First-principles data

PET-OMat-S (machine-learned potential) predicts that BaKSb (space group P-62m) has a formation energy of -0.75 eV per atom. LAK predicts that Cr4Ga (space group I4/m) (remark: doubtful: it includes the strain energy of another functional's geometry) has a formation energy of 0.45 eV per atom. MS-B86bl gives Pt3Fe5 (space group C2/m) (remark: doubtful: it includes the strain energy of another functional's geometry) a formation energy of -0.22 eV per atom. HSE06 predicts that SnCoCl6 (space group R-3) (remark: doubtful: it includes the strain energy of another functional's geometry) has a formation energy of -1.00 eV per atom. r2SCAN+rVV10 gives Sr6CTeCl6 (space group P4/mmm) a formation energy of -2.02 eV per atom. r²SCAN gives Fe5BGe2 (space group I4/mcm) a formation energy of -0.01 eV per atom. r²SCAN predicts that Ga2In3P2Sb3 (space group C2) has a formation energy of -0.28 eV per atom. HSE06 gives BiSnPbBaO6 (space group F-43m) (remark: doubtful: it includes the strain energy of another functional's geometry) a formation energy of -1.54 eV per atom. WC predicts that CoPt2Cu (space group P4/mmm) has a formation energy of -0.11 eV per atom. PBEsol gives Ir7Ti (space group Fm-3m) a formation energy of -0.37 eV per atom. WC predicts that Co3RhTi4 (space group P4/mmm) (remark: doubtful: it includes the strain energy of another functional's geometry) has a formation energy of -0.49 eV per atom. PBEsol+D3(BJ) predicts that InAg (space group Pm-3m) (remark: doubtful: it includes the strain energy of another functional's geometry) has a formation energy of 0.06 eV per atom.